Computed values

monoclinic InAl$_6$P$_4$Sb$_3$ in #8 | TASK (remark: doubtful) | directional harmonic mean hole mass ⟨1/m$_h$*⟩⁻¹: 0.363 m₀